Calculated properties

yttrium–scandium co-doped tetragonal ZrO2 (P42/nmc), on 3.12% and 3.12% of cation sites respectively, with 1.56% of O sites vacant as compensation, stress-free, one quasi-random Zr30YScO63 cell by r2SCAN+rVV10 (remark: not checked against measurements) -> shortest edge of the pseudocubic cell 5.088 Å, middle edge of the pseudocubic cell 5.089 Å, longest edge of the pseudocubic cell 5.184 Å
monoclinic (P21/c) Hf0.5Zr0.5O2 with Mg on 3.12% of the cation sites and compensating vacancies on 1.56% of the O sites, clamped to the polar phase's (111) plane at +3% biaxial strain, in its own lowest orientation, one quasi-random Zr16Hf15MgO63 cell by DFT-PBEsol (remark: not checked against measurements) -> shortest edge of the pseudocubic cell 4.975 Å, middle edge of the pseudocubic cell 5.133 Å, longest edge of the pseudocubic cell 5.336 Å
polar Pca2₁ phase of Hf0.5Zr0.5O2 with 6.25 cat.% Al and compensating vacancies on 1.56% of O sites, clamped to the polar phase's (001) plane at -2% biaxial strain, in its own lowest orientation, one quasi-random Hf15Zr15Al2O63 cell by DFT-r2SCAN (remark: not checked against measurements) -> shortest edge of the pseudocubic cell 4.929 Å, middle edge of the pseudocubic cell 5.155 Å, longest edge of the pseudocubic cell 5.277 Å
antipolar orthorhombic Pbca HfO2 with a calcium cation fraction of 3.12% and a compensating oxygen-vacancy concentration of 1.56% of O sites, stress-free, one quasi-random Hf31CaO63 cell by r2SCAN+rVV10 (remark: not checked against measurements) -> shortest edge of the pseudocubic cell 4.995 Å, middle edge of the pseudocubic cell 5.069 Å, longest edge of the pseudocubic cell 5.226 Å
Ce-substituted HfO2 with the tetragonal P42/nmc structure and an Ce cation fraction of 6.25%, clamped to the polar phase's (111) plane at -2% biaxial strain, in its own lowest orientation, one quasi-random Hf30Ce2O64 cell by r2SCAN+rVV10 (remark: not checked against measurements; the tetragonal cell is distorted, and is tetragonal only on average) -> shortest edge of the pseudocubic cell 5.122 Å, middle edge of the pseudocubic cell 5.129 Å, longest edge of the pseudocubic cell 5.276 Å
monoclinic (P21/c) Hf0.5Zr0.5O2 with Y on 12.5% of the cation sites and compensating vacancies on 3.12% of the O sites, stress-free, one quasi-random Hf14Zr14Y4O62 cell by DFT-r2SCAN -> shortest edge of the pseudocubic cell 5.179 Å, middle edge of the pseudocubic cell 5.222 Å, longest edge of the pseudocubic cell 5.336 Å
antipolar orthorhombic (Pbca) ZrO2 co-doped with 3.12 cat.% Sc and 3.12 cat.% Ta, stress-free, one quasi-random Zr30ScTaO64 cell by DFT-r2SCAN (remark: not checked against measurements) -> shortest edge of the pseudocubic cell 5.037 Å, middle edge of the pseudocubic cell 5.092 Å, longest edge of the pseudocubic cell 5.262 Å
Be-doped orthorhombic Pbcn HfO2 with 3.12% of cation sites doped and charge-compensating O vacancies on 1.56% of O sites, stress-free, one quasi-random Hf31BeO63 cell by DFT-PBEsol (remark: not checked against measurements) -> shortest edge of the pseudocubic cell 4.917 Å, middle edge of the pseudocubic cell 5.192 Å, longest edge of the pseudocubic cell 5.696 Å
HfO2 (monoclinic, P21/c), clamped to the polar phase's (001) plane at -2% biaxial strain, in its own lowest orientation by r2SCAN+rVV10 (remark: not checked against measurements) -> shortest edge of the pseudocubic cell 4.918 Å, middle edge of the pseudocubic cell 5.126 Å, longest edge of the pseudocubic cell 5.330 Å
Ba-doped tetragonal (P42/nmc) HfO2 with Ba on 3.12% of cation sites and compensating vacancies on 1.56% of O sites, clamped to the polar phase's (001) plane at -1% biaxial strain, in its own lowest orientation, one quasi-random Hf31BaO63 cell by DFT-r2SCAN (remark: not checked against measurements; the tetragonal cell is distorted, and is tetragonal only on average) -> shortest edge of the pseudocubic cell 4.983 Å, middle edge of the pseudocubic cell 5.145 Å, longest edge of the pseudocubic cell 5.216 Å
lanthanum–yttrium co-doped tetragonal ZrO2 (P42/nmc), on 6.25% and 6.25% of cation sites respectively, with 3.12% of O sites vacant as compensation, stress-free, one quasi-random Zr28La2Y2O62 cell by DFT-PBEsol (remark: not checked against measurements) -> shortest edge of the pseudocubic cell 5.128 Å, middle edge of the pseudocubic cell 5.128 Å, longest edge of the pseudocubic cell 5.167 Å
vacancy-compensated Ca-doped Hf0.5Zr0.5O2 (monoclinic, P21/c) with 6.25% Ca on cation sites and 3.12% vacancies on O sites, clamped to the polar phase's (001) plane at -2% biaxial strain, in its own lowest orientation, one quasi-random Hf15Zr15Ca2O62 cell by r2SCAN+rVV10 (remark: not checked against measurements) -> shortest edge of the pseudocubic cell 4.944 Å, middle edge of the pseudocubic cell 5.152 Å, longest edge of the pseudocubic cell 5.368 Å